We ran vdW-DF3-opt1 on ordered Mo₁.₅W₁.₅Si (R32, no. 155) (1:1 superlattice) and found that its near-Fermi-level density of states (DOS, window half-width ≈ 0.4 eV) is 0.462 states/eV per atom. When ZrMnGeC (P6̄m2, no. 187) is calculated with PBEsol, the ΔEf is -0.46 eV atom⁻¹. When FeCo₄ZnGa₂ (P4/mmm, no. 123) is calculated with PBEsol, the bulk modulus is 206 GPa. When VCoSiGe (Pmm2, no. 25) (1:1 superlattice) is calculated with PET-OMat-S (machine-learned potential), the isotropic shear modulus μ (Hill approximation) is 93.30 GPa, the Hill Young's modulus EH is 232.2 GPa, the highest Gamma-point phonon wavenumber of the calculated cell is 399.1 1/cm, the Poisson's ratio (Voigt–Reuss–Hill average) is 0.244, the longitudinal sound speed in the polycrystalline material is 6.420 km/s and the polycrystalline shear wave velocity is 3.735 km/s. When PbSn₂S₂Se (Cmc2₁, no. 36) is calculated with mBJ, the hole effective mass (harmonic mean over directions) is 0.363 m_e. We ran r2SCAN on Cu₂SiGeAs₂Te₂ (R3m, no. 160) (1:1 superlattice) and found that its volumetric mass density is 5.479 g/cm3, its average nearest-neighbour interatomic distance is 2.429 Å, its unit-cell edge length a is 4.073 Å, its c is 40.04 Å, its average nearest-neighbor distance around Ge (CN = 4) is 2.561 Å and its average nearest-neighbor distance around Si (CN = 4) is 2.517 Å. When MnV₂Mo (Immm, no. 71) is calculated with PET-OMat-S (machine-learned potential), the isotropic shear modulus μ (Hill approximation) is 72.85 GPa, the Hill Young's modulus EH is 196.3 GPa, the highest Gamma-point phonon wavenumber of the calculated cell is 320.9 1/cm, the Poisson's ratio (Voigt–Reuss–Hill average) is 0.348, the longitudinal sound speed in the polycrystalline material is 6.276 km/s and the polycrystalline shear wave velocity is 3.034 km/s. We ran r2SCAN+rVV10 on ZrPtSSe3 (Cm) (remark: doubtful: it includes the strain energy of another functional's geometry) and found that its ΔEf is -1.00 eV atom⁻¹. When CoPd₃ (I4/mmm, no. 139) is calculated with r2SCAN, the magnetic moment per atom is 0.74 Bohr magnetons per atom. As measured, CoPd3 (phase not stated) has a saturation moment per atom of 0.85 μB (extrapolated to 0 K and infinite field, magnetic induction). When In₄AlBP₂Bi₄ (C222, no. 21) (2:2 superlattice) is calculated with r2SCAN, the volume per atom is 29.7 Å³/atom. We ran PBEsol+D3(BJ) on a freestanding sheet of GaTeSiAs (remark: doubtful) and found that its conduction band minimum below the vacuum level is 4.13 eV. When NbMoW6 (Pmmm) (1 + 1 superlattice) is calculated with PET-OMat-S (machine-learned potential), the isotropic shear modulus μ (Hill approximation) is 121.7 GPa, the Hill Young's modulus EH is 317.8 GPa, the Poisson's ratio (Voigt–Reuss–Hill average) is 0.306, the longitudinal sound speed in the polycrystalline material is 5.150 km/s, the polycrystalline shear wave velocity is 2.724 km/s and the θD from the mean sound velocity is 357.2 K.